Simulation summary

We ran LDA on a neutral Sb vacancy (next to 1 B and 3 Ga) in GaBSb2 (space group R3m) (28-atom cell, from the pure elements) (remark: doubtful: it includes the strain energy of another functional's geometry) and found that its formation energy is 1.4 eV.